* hexagonal Gd3CoAlS7 in No. 173, neutral cobalt antisite on the gadolinium site, 24-atom host supercell: PBEsol+SOC calculated largest spacing between adjacent energy levels near the Fermi level 0.202 eV, calculated occupied-unoccupied gap 0.202 eV
* MgZn2S3 in P31m: HSE06 calculated largest spacing between adjacent energy levels near the Fermi level 3.659 eV, calculated occupied-unoccupied gap 3.659 eV